| Formula | System | Functional | Remark | Co 2p3/2 core-level binding energy relative to E_F (calibrated against one experimental peak) [eV] |
|---|---|---|---|---|
| bare Co(0001) | surface Co atom (bonded to 9 Co, and to N of the adsorbate; 0.2 Å above the adsorbate-free surface's top heavy atom; one of 2 alike) beside intact adsorbed N2O, coverage 1.19 per nm² | PBEsol ΔSCF on r2SCAN+rVV10 geometries | its calibration, in a metal, may not carry over; at best metastable, as a reacted form is lower; about the mean of a spin-split line | 778.23 |
| bare CoSi2(111), ending in a Si-Co-Si trilayer | surface Co atom (bonded to 7 Si, and to N of the adsorbate; 0.4 Å below the adsorbate-free surface's top heavy atom) beside intact adsorbed benzotriazole, coverage 0.91 per nm² | r2SCAN ΔSCF on r2SCAN+rVV10 geometries | its lab check passed, but had no case like this; its calibration, in a metal, may not carry over | 778.60 |